crystal; symmetry; theory; result
Zn₃Si₂S₃; R3m; HSE06 hybrid DFT; computed bandgap 1.14 eV
Cs₂Ba₂SnTe; P2₁/m; DD-r2SCANH with spin-orbit coupling; computed bandgap 1.03 eV
YSI; Pmmn; derived from perturbation theory for the dielectric response (r2SCAN); partial birefringence ng − nm 0.093
YMg2In; P4/mmm; r2SCAN meta-GGA; ρ(300 K) for 8 nm × 8 nm wire from r2SCAN 28.2 micro-ohm cm